With AM05, we obtain for HfVPt2 (space group Imma) an electronic density of states near the Fermi level (within about 0.4 eV) of 0.746 states/eV per atom.
Calculations on double perovskite Sr2AlTaO6 (space group Fm-3m) (+3% biaxial strain in the (110) plane) with PBEsol (remark: without LO-TO splitting) yield a maximum zone-center phonon frequency (no LO-TO splitting) of 814 cm-1.
With PET-OMAD-S (machine-learned potential), we obtain for CsK3Cl4 (space group Cmmm) (+4.5% biaxial strain in the (010) plane) (remark: without LO-TO splitting) a maximum zone-center phonon frequency (no LO-TO splitting) of 162 cm-1.
With r2SCAN, we obtain for Fe5As (space group Cmmm) (remark: doubtful: it relaxed to a cell whose proportions differ from the given one's by over 8%; without LO-TO splitting) a maximum zone-center phonon frequency (no LO-TO splitting) of 290 cm-1.
With r2SCAN, we obtain for MgZn3S2Se2 (space group R3m) (+1% uniaxial strain along [0001], other dimensions held) an energy relative to the unstrained structure of 0.852 meV per atom and a σ (uniaxial, tension positive) of 1.237 GPa.
With optB88-vdW, we obtain for VMo (space group Imma) (on the lattice of NbMo) an electronic density of states near the Fermi level (within about 0.2 eV) of 0.926 states/eV per atom and a mean magnitude of the group velocity on the Fermi surface of 4.000 10⁵ m/s.
Calculations on KSnF3 (space group P2_1/m) with PBEsol yield a static k value of 10.3.
Calculations on B2 NiMn (+3% uniaxial strain along [001]) with PBEsol yield an electronic density of states near the Fermi level (within about 0.2 eV) of 0.745 states/eV per atom, a mean magnitude of the group velocity on the Fermi surface of 3.359 10⁵ m/s, a spin polarisation near the Fermi level of -60.50 %, a maximum local spin moment of 3.435 Bohr magnetons, an energy relative to the unstrained structure of 0.638 meV per atom and a σ (uniaxial, tension positive) of 0.987 GPa.
With LAK, we obtain for L12 Mn3Ge (space group Pm-3m) (-1.2% uniaxial strain along [001]) (remark: doubtful) a volume per atom of 15.9 A^3/atom.
Calculations on ZnLaPt2Al2 (space group P-3m1) (on the lattice of MgLaPt2Al2) with r2SCAN (remark: without LO-TO splitting) yield a maximum zone-center phonon frequency (no LO-TO splitting) of 291 cm-1.
With evGW0@r2SCAN, we obtain for K3AgCl4 (space group Cmmm) (on the lattice of K3NaCl4) a calculated E_gap of 5.95 eV.
With rev-vdW-DF2, we obtain for Ag2LiGaF6 (space group Fm-3m) a harmonic average of the effective mass of holes over crystal directions of 2.768 mₑ.
Calculations on Sc8Zr2ZnHg (space group I4/mmm) with PBEsol (remark: without LO-TO splitting) yield a maximum zone-center phonon frequency (no LO-TO splitting) of 224 cm-1.
With SCAN+rVV10, we obtain for Ba2SrRuSe6 (space group R-3) a total magnetic moment per atom of 0.28 μ_B/atom.
With PBE0, we obtain for HfPtSi (space group F-43m) (remark: doubtful: it includes the strain energy of another functional's geometry) a structural energy difference relative to the Pnma form of 68.54 meV per atom.
Calculations on rock-salt BaTe (space group Fm-3m) (at 2 GPa) with r2SCAN yield an electron band mass of 0.36 mₑ.
Calculations on stannite-type Cu2CdGeTe4 with evGW@r2SCAN yield a calculated smallest valence-to-conduction band gap at the same k-point of 0.374 eV.
With PET-OMat-S (machine-learned potential), we obtain for B2Al4N5P (space group P3m1) a lowest Γ-point phonon frequency excluding acoustic modes (imaginary reported as negative) of -50.21 cm-1.
With r2SCAN, we obtain for Al3PAsSb (space group P3m1) (remark: without LO-TO splitting) a maximum zone-center phonon frequency (no LO-TO splitting) of 423 cm-1.
Calculations on Ag2CdSiSeTe3 (space group Cm) with r2SCAN yield an a-axis lattice constant of 8.700 Å, a unit-cell parameter b of 8.815 Å, a c of 7.572 Å, a crystal density of 5.660 g/cm³, a ⟨dNN⟩ of 2.533 Å and a lattice parameter β (conventional cell) of 124.3 degrees.
Calculations on InGaS2 (space group I4/mcm) with vdW-DF-cx yield a formation enthalpy of -0.63 eV per atom.
With r2SCAN, we obtain for Ti6CN5 (space group P-6m2) (remark: doubtful) a total magnetic moment per atom of 0.27 μ_B/atom.
Calculations on NbZr3C2N2 (space group Cmmm) with AM05 yield a volume per atom of 11.8 A^3/atom.
Calculations on VRh (space group Cmmm) (+3% biaxial strain in the (100) plane) with TM yield an electronic density of states near the Fermi level (within about 0.2 eV) of 0.696 states/eV per atom, a mean magnitude of the group velocity on the Fermi surface of 2.592 10⁵ m/s, an energy relative to the unstrained structure of 23.83 meV per atom and a mean in-plane normal stress in the tension-positive convention of 9.618 GPa.